Computed values

According to DFT-r2SCAN, Al₃CuP₂Te₂ (P4̄m2) (remark: doubtful) has a hole conductivity effective mass (directional harmonic mean) of 0.431 mₑ. At the DFT-r2SCAN level, Al₅GaP₅As (P3m1) (-3.6% biaxial strain in the (0001) plane) shows a hole conductivity effective mass (directional harmonic mean) of 0.388 mₑ, an E_strain of 35.84 meV/atom and an average in-plane normal stress (+ tensile, − compressive) of -7.984 GPa. At the DFT-PBEsol level, Ga₄InPAs₄ (R3m) (at 6 GPa) shows a hole conductivity effective mass (directional harmonic mean) of 0.149 mₑ. According to HLE17, Ga₂Al₃P₂As₃ (Cm) has a hole conductivity effective mass (directional harmonic mean) of 0.308 mₑ. According to DFT-PBEsol, Sr3SiO (Pnma) (+2.4% biaxial strain in the (001) plane) has a hole conductivity effective mass (directional harmonic mean) of 0.220 mₑ, an E_strain of 7.790 meV/atom and an average in-plane normal stress (+ tensile, − compressive) of 2.050 GPa. According to DFT-PBEsol, Sr₂TeSeV₄O₁₆ (C2/m) (at 3 GPa) (remark: doubtful) has a hole conductivity effective mass (directional harmonic mean) of 2.214 mₑ. At the DFT-PBEsol level, Ag₂Ba₂Te₂Se (C2/m) shows a hole conductivity effective mass (directional harmonic mean) of 0.339 mₑ. At the mBEEF level, C₆H₂F₄O₂ (P2₁/c) (at 1.5 GPa) (remark: doubtful) shows a hole conductivity effective mass (directional harmonic mean) of 6.393 mₑ.